Relaxed structures from a DFT study of the etch step Cl2(g) → Cl (on 1 Al) + Cl (on 1 O), with the surface's Al-O formed (Cl2 breaking its Cl-Cl bond) on bare amorphous Al2O3

They can include metastable forms, forms that only their symmetry keeps from distorting, and reference structures, such as a clean host or a free molecule. Many lattices were held, and may come from another functional. Learned potentials proposed many of the starting structures, and made any amorphous part.

A slab (36 Al, 2 Cl, 6 H and 57 O atoms), relaxed in r2SCAN+rVV10 with the first 52 atoms held:
101
Lattice="10.3634 0 0 -0.0736 10.699 0 0 0 25" pbc="T T F"
H 0.559 4.656 6
H 9.607 0.713 6.199
H 5.632 10.403 6.731
O 0.467 5.129 6.829
O 9.748 10.666 6.761
H 9.216 6.821 7.071
O 5.081 10.394 7.52
H 5.85 3.325 7.611
H 1.074 0.032 7.696
O 8.667 6.339 7.703
O 9.895 2.857 7.856
O 7.309 9.059 7.923
O 7.394 1.112 8.008
O 5.21 2.731 8.013
O 2.407 3.369 8.13
Al 9.449 4.684 8.081
Al 1.776 5.05 8.104
O 2.843 6.349 8.106
Al 8.641 10.293 8.097
O 1.708 0.529 8.281
Al 1.059 2.227 8.485
Al 5.694 1.061 8.626
O 7.882 4.029 8.639
O 9.609 8.793 8.656
Al 8.473 2.212 8.85
Al 5.698 9.097 8.78
Al 8.071 7.672 8.858
O 3.776 9.044 9.201
Al 3.864 3.176 9.336
O 0.419 4.942 9.326
O 9.387 0.712 9.424
Al 3.141 7.388 9.432
O 4.031 1.361 9.509
O 6.329 7.542 9.528
Al 2.936 10.63 9.5
O 5.972 10.427 9.972
Al 6.879 4.149 10.114
O 0.801 2.328 10.245
O 5.134 4.168 10.174
Al 10.305 8.272 10.16
O 1.593 7.613 10.329
O 9.011 7.104 10.36
O 7.605 2.534 10.503
O 2.728 4.054 10.619
Al 0.226 0.58 10.739
O 4.096 6.629 10.674
Al 0.954 4.024 10.781
O 1.936 10.629 10.955
O 7.274 5.504 11.122
Al 5.875 6.843 11.183
O 9.971 9.604 11.252
Al 4.009 4.947 11.604
Al 5.891 10.109 11.678
Al 8.946 6.036 11.777
Al 8.098 1.828 11.995
O 10.142 4.617 11.999
Al 1.834 7.178 12.051
O 6.294 8.392 12.145
O 9.781 1.369 12.177
O 7.258 0.362 12.475
O 0.107 7.346 12.502
O 4.401 10.536 12.545
O 2.457 5.628 12.616
O 5.207 5.948 12.646
O 4.576 3.478 12.695
Al 2.528 10.354 12.695
O 2.547 8.512 12.935
Al 10.092 9.025 12.924
O 2.347 1.484 13.22
O 7.583 2.797 13.413
Al 0.597 1.372 13.523
O 8.528 5.841 13.503
O 0.769 10.312 13.552
Al 3.499 2.626 13.824
Al 5.922 3.262 13.845
Al 6.902 8.338 13.822
O 8.545 9.044 13.787
Al 9.885 4.635 13.88
Al 7.794 10.62 14.137
O 0.005 2.882 14.187
Al 4.851 0.041 14.324
Al 2.387 5.382 14.385
Al 5.113 6.056 14.367
O 5.003 1.804 14.509
O 6.276 9.856 14.591
O 0.704 5.584 14.8
Al 2.691 8.369 14.756
Al 8.736 2.626 14.868
O 2.967 3.868 14.851
O 6.081 4.65 14.919
O 3.524 6.704 14.898
O 6.447 7.074 14.861
O 3.419 9.923 14.944
Al 7.696 5.705 15.121
O 8.687 0.964 15.172
O 8.694 4.236 15.412
O 1.169 8.15 15.52
Al 0.056 6.917 15.768
O 8.747 6.795 16.101
Cl 10.163 6.092 17.92
Cl 1.446 5.704 19.134

A slab (36 Al, 2 Cl, 6 H and 57 O atoms), relaxed in r2SCAN+rVV10 with the first 52 atoms held:
101
Lattice="10.3634 0 0 -0.0736 10.699 0 0 0 25" pbc="T T F"
H 0.559 4.656 6
H 9.607 0.713 6.199
H 5.632 10.403 6.731
O 0.467 5.129 6.829
O 9.748 10.666 6.761
H 9.216 6.821 7.071
O 5.081 10.394 7.52
H 5.85 3.325 7.611
H 1.074 0.032 7.696
O 8.667 6.339 7.703
O 9.895 2.857 7.856
O 7.309 9.059 7.923
O 7.394 1.112 8.008
O 5.21 2.731 8.013
O 2.407 3.369 8.13
Al 9.449 4.684 8.081
Al 1.776 5.05 8.104
O 2.843 6.349 8.106
Al 8.641 10.293 8.097
O 1.708 0.529 8.281
Al 1.059 2.227 8.485
Al 5.694 1.061 8.626
O 7.882 4.029 8.639
O 9.609 8.793 8.656
Al 8.473 2.212 8.85
Al 5.698 9.097 8.78
Al 8.071 7.672 8.858
O 3.776 9.044 9.201
Al 3.864 3.176 9.336
O 0.419 4.942 9.326
O 9.387 0.712 9.424
Al 3.141 7.388 9.432
O 4.031 1.361 9.509
O 6.329 7.542 9.528
Al 2.936 10.63 9.5
O 5.972 10.427 9.972
Al 6.879 4.149 10.114
O 0.801 2.328 10.245
O 5.134 4.168 10.174
Al 10.305 8.272 10.16
O 1.593 7.613 10.329
O 9.011 7.104 10.36
O 7.605 2.534 10.503
O 2.728 4.054 10.619
Al 0.226 0.58 10.739
O 4.096 6.629 10.674
Al 0.954 4.024 10.781
O 1.936 10.629 10.955
O 7.274 5.504 11.122
Al 5.875 6.843 11.183
O 9.971 9.604 11.252
Al 4.009 4.947 11.604
Al 5.881 10.111 11.679
Al 8.973 6.054 11.772
Al 8.093 1.829 11.984
O 10.142 4.614 11.994
Al 1.864 7.157 12.009
O 9.768 1.399 12.163
O 6.259 8.398 12.168
O 7.265 0.357 12.434
O 0.134 7.249 12.411
O 2.473 5.598 12.642
O 5.2 5.948 12.647
Al 2.503 10.383 12.648
O 4.399 10.591 12.579
O 4.536 3.524 12.767
O 2.597 8.527 12.842
Al 10.258 8.873 13.114
O 2.273 1.522 13.218
O 7.542 2.758 13.437
O 8.505 5.848 13.49
O 0.824 10.338 13.499
Al 0.485 1.349 13.578
Al 3.533 2.507 13.744
O 8.591 9.01 13.742
Al 6.954 8.348 13.823
Al 5.924 3.299 13.904
Al 9.88 4.696 13.878
Al 7.906 10.602 14.031
O 0.046 2.965 14.156
Al 4.879 0.001 14.362
Al 2.327 5.497 14.386
Al 5.128 6.123 14.361
O 4.975 1.801 14.547
O 6.367 9.916 14.589
Al 2.609 8.398 14.662
Al 8.782 2.65 14.816
O 9.004 0.949 14.906
O 2.947 3.839 14.868
O 0.698 5.544 14.878
O 3.495 6.734 14.883
O 6.446 7.117 14.873
O 0.876 8.172 14.855
O 6.005 4.687 14.959
O 3.449 9.868 14.988
Al 7.75 5.787 15.168
O 8.64 4.229 15.402
Al 0.11 6.964 15.905
O 8.796 6.832 16.077
Cl 2.46 3.297 16.41
Cl 1.406 6.897 17.617

A slab (36 Al, 2 Cl, 6 H and 57 O atoms), relaxed in r2SCAN+rVV10 with the first 52 atoms held:
101
Lattice="10.3634 0 0 -0.0736 10.699 0 0 0 25" pbc="T T F"
H 0.559 4.656 6
H 9.607 0.713 6.199
H 5.632 10.403 6.731
O 0.467 5.129 6.829
O 9.748 10.666 6.761
H 9.216 6.821 7.071
O 5.081 10.394 7.52
H 5.85 3.325 7.611
H 1.074 0.032 7.696
O 8.667 6.339 7.703
O 9.895 2.857 7.856
O 7.309 9.059 7.923
O 7.394 1.112 8.008
O 5.21 2.731 8.013
O 2.407 3.369 8.13
Al 9.449 4.684 8.081
Al 1.776 5.05 8.104
O 2.843 6.349 8.106
Al 8.641 10.293 8.097
O 1.708 0.529 8.281
Al 1.059 2.227 8.485
Al 5.694 1.061 8.626
O 7.882 4.029 8.639
O 9.609 8.793 8.656
Al 8.473 2.212 8.85
Al 5.698 9.097 8.78
Al 8.071 7.672 8.858
O 3.776 9.044 9.201
Al 3.864 3.176 9.336
O 0.419 4.942 9.326
O 9.387 0.712 9.424
Al 3.141 7.388 9.432
O 4.031 1.361 9.509
O 6.329 7.542 9.528
Al 2.936 10.63 9.5
O 5.972 10.427 9.972
Al 6.879 4.149 10.114
O 0.801 2.328 10.245
O 5.134 4.168 10.174
Al 10.305 8.272 10.16
O 1.593 7.613 10.329
O 9.011 7.104 10.36
O 7.605 2.534 10.503
O 2.728 4.054 10.619
Al 0.226 0.58 10.739
O 4.096 6.629 10.674
Al 0.954 4.024 10.781
O 1.936 10.629 10.955
O 7.274 5.504 11.122
Al 5.875 6.843 11.183
O 9.971 9.604 11.252
Al 4.009 4.947 11.604
Al 5.893 10.108 11.677
Al 8.946 6.037 11.777
Al 8.098 1.828 11.995
O 10.141 4.617 11.998
Al 1.833 7.177 12.05
O 6.294 8.391 12.145
O 9.781 1.369 12.177
O 7.259 0.362 12.474
O 0.107 7.346 12.502
O 4.403 10.538 12.542
O 2.457 5.628 12.617
O 5.207 5.949 12.647
O 4.576 3.48 12.695
Al 2.531 10.355 12.698
O 2.547 8.512 12.931
Al 10.094 9.025 12.924
O 2.347 1.488 13.219
O 7.583 2.797 13.413
Al 0.598 1.372 13.522
O 8.528 5.842 13.504
O 0.771 10.313 13.55
Al 3.499 2.629 13.826
Al 5.922 3.264 13.845
Al 6.903 8.337 13.822
O 8.546 9.044 13.786
Al 9.885 4.636 13.88
Al 7.795 10.62 14.137
O 0.006 2.883 14.186
Al 4.852 0.044 14.322
Al 2.387 5.384 14.386
Al 5.113 6.057 14.368
O 5.003 1.806 14.509
O 6.276 9.857 14.59
O 0.703 5.586 14.798
Al 2.69 8.372 14.751
Al 8.737 2.626 14.868
O 2.971 3.872 14.854
O 6.082 4.652 14.919
O 3.523 6.708 14.897
O 6.447 7.075 14.863
O 3.415 9.928 14.934
Al 7.697 5.706 15.123
O 8.693 0.963 15.169
O 8.696 4.236 15.411
O 1.164 8.157 15.509
Al 0.055 6.921 15.764
O 8.747 6.798 16.101
Cl 10.177 6.084 17.913
Cl 1.47 5.651 19.095

A slab (36 Al, 2 Cl, 6 H and 57 O atoms), relaxed in r2SCAN+rVV10 with the first 52 atoms held:
101
Lattice="10.3634 0 0 -0.0736 10.699 0 0 0 25" pbc="T T F"
H 0.559 4.656 6
H 9.607 0.713 6.199
H 5.632 10.403 6.731
O 0.467 5.129 6.829
O 9.748 10.666 6.761
H 9.216 6.821 7.071
O 5.081 10.394 7.52
H 5.85 3.325 7.611
H 1.074 0.032 7.696
O 8.667 6.339 7.703
O 9.895 2.857 7.856
O 7.309 9.059 7.923
O 7.394 1.112 8.008
O 5.21 2.731 8.013
O 2.407 3.369 8.13
Al 9.449 4.684 8.081
Al 1.776 5.05 8.104
O 2.843 6.349 8.106
Al 8.641 10.293 8.097
O 1.708 0.529 8.281
Al 1.059 2.227 8.485
Al 5.694 1.061 8.626
O 7.882 4.029 8.639
O 9.609 8.793 8.656
Al 8.473 2.212 8.85
Al 5.698 9.097 8.78
Al 8.071 7.672 8.858
O 3.776 9.044 9.201
Al 3.864 3.176 9.336
O 0.419 4.942 9.326
O 9.387 0.712 9.424
Al 3.141 7.388 9.432
O 4.031 1.361 9.509
O 6.329 7.542 9.528
Al 2.936 10.63 9.5
O 5.972 10.427 9.972
Al 6.879 4.149 10.114
O 0.801 2.328 10.245
O 5.134 4.168 10.174
Al 10.305 8.272 10.16
O 1.593 7.613 10.329
O 9.011 7.104 10.36
O 7.605 2.534 10.503
O 2.728 4.054 10.619
Al 0.226 0.58 10.739
O 4.096 6.629 10.674
Al 0.954 4.024 10.781
O 1.936 10.629 10.955
O 7.274 5.504 11.122
Al 5.875 6.843 11.183
O 9.971 9.604 11.252
Al 4.009 4.947 11.604
Al 5.864 10.119 11.68
Al 8.94 6.023 11.764
Al 8.108 1.832 11.994
O 10.137 4.626 11.976
Al 1.878 7.186 12.056
O 9.785 1.362 12.171
O 6.255 8.401 12.158
O 7.284 0.34 12.412
O 0.145 7.325 12.515
O 2.47 5.624 12.625
O 5.215 5.936 12.638
O 4.393 10.559 12.59
O 4.544 3.463 12.725
Al 2.496 10.374 12.694
Al 10.107 8.992 12.893
O 2.595 8.517 12.956
O 2.266 1.443 13.33
O 7.552 2.716 13.475
O 8.537 5.821 13.496
O 0.786 10.236 13.543
Al 0.448 1.284 13.662
O 8.559 8.984 13.738
Al 6.888 8.363 13.828
Al 3.447 2.604 13.856
Al 5.891 3.246 13.888
Al 9.911 4.644 13.852
Al 7.903 10.605 14.02
O 0.016 2.947 14.164
Al 4.879 0.042 14.372
Al 2.394 5.372 14.397
Al 5.123 6.053 14.358
O 4.968 1.805 14.56
O 6.375 9.938 14.59
O 9.126 0.9 14.81
O 0.706 5.606 14.793
Al 2.737 8.355 14.782
Al 8.765 2.616 14.883
O 2.953 3.861 14.888
O 6.092 4.663 14.92
O 3.537 6.681 14.906
O 6.437 7.094 14.856
Al 7.719 5.75 15.131
O 3.553 9.836 15.075
O 8.686 4.248 15.434
Al -0.001 6.997 15.605
O 1.214 8.149 15.57
O 8.771 6.822 16.082
Cl 7.501 2.549 16.951
Cl 6.789 0.769 17.609

A slab (36 Al, 2 Cl, 6 H and 57 O atoms), relaxed in r2SCAN+rVV10 with the first 52 atoms held:
101
Lattice="10.3634 0 0 -0.0736 10.699 0 0 0 25" pbc="T T F"
H 0.559 4.656 6
H 9.607 0.713 6.199
H 5.632 10.403 6.731
O 0.467 5.129 6.829
O 9.748 10.666 6.761
H 9.216 6.821 7.071
O 5.081 10.394 7.52
H 5.85 3.325 7.611
H 1.074 0.032 7.696
O 8.667 6.339 7.703
O 9.895 2.857 7.856
O 7.309 9.059 7.923
O 7.394 1.112 8.008
O 5.21 2.731 8.013
O 2.407 3.369 8.13
Al 9.449 4.684 8.081
Al 1.776 5.05 8.104
O 2.843 6.349 8.106
Al 8.641 10.293 8.097
O 1.708 0.529 8.281
Al 1.059 2.227 8.485
Al 5.694 1.061 8.626
O 7.882 4.029 8.639
O 9.609 8.793 8.656
Al 8.473 2.212 8.85
Al 5.698 9.097 8.78
Al 8.071 7.672 8.858
O 3.776 9.044 9.201
Al 3.864 3.176 9.336
O 0.419 4.942 9.326
O 9.387 0.712 9.424
Al 3.141 7.388 9.432
O 4.031 1.361 9.509
O 6.329 7.542 9.528
Al 2.936 10.63 9.5
O 5.972 10.427 9.972
Al 6.879 4.149 10.114
O 0.801 2.328 10.245
O 5.134 4.168 10.174
Al 10.305 8.272 10.16
O 1.593 7.613 10.329
O 9.011 7.104 10.36
O 7.605 2.534 10.503
O 2.728 4.054 10.619
Al 0.226 0.58 10.739
O 4.096 6.629 10.674
Al 0.954 4.024 10.781
O 1.936 10.629 10.955
O 7.274 5.504 11.122
Al 5.875 6.843 11.183
O 9.971 9.604 11.252
Al 4.009 4.947 11.604
Al 5.892 10.109 11.677
Al 8.946 6.036 11.777
Al 8.098 1.828 11.995
O 10.142 4.617 11.999
Al 1.833 7.177 12.05
O 6.293 8.392 12.145
O 9.781 1.369 12.177
O 7.258 0.362 12.474
O 0.107 7.345 12.503
O 4.403 10.537 12.543
O 2.455 5.628 12.618
O 5.206 5.948 12.646
O 4.576 3.479 12.694
Al 2.529 10.354 12.698
O 2.546 8.512 12.933
Al 10.093 9.025 12.924
O 2.346 1.486 13.22
O 7.583 2.796 13.413
Al 0.597 1.372 13.523
O 8.527 5.84 13.503
O 0.769 10.312 13.551
Al 3.499 2.628 13.824
Al 5.922 3.262 13.844
Al 6.902 8.338 13.822
O 8.545 9.044 13.786
Al 9.884 4.636 13.882
Al 7.795 10.62 14.136
O 0.005 2.883 14.188
Al 4.851 0.043 14.322
Al 2.385 5.383 14.386
Al 5.11 6.056 14.366
O 5.003 1.804 14.509
O 6.276 9.857 14.591
O 0.702 5.584 14.804
Al 2.688 8.37 14.753
Al 8.736 2.626 14.869
O 2.968 3.87 14.85
O 6.079 4.651 14.918
O 3.521 6.706 14.897
O 6.444 7.074 14.859
O 3.416 9.926 14.936
Al 7.692 5.704 15.118
O 8.691 0.963 15.17
O 8.693 4.237 15.411
O 1.164 8.155 15.514
Al 0.053 6.922 15.766
O 8.741 6.801 16.093
Cl 10.127 6.125 17.924
Cl 1.385 5.752 19.179
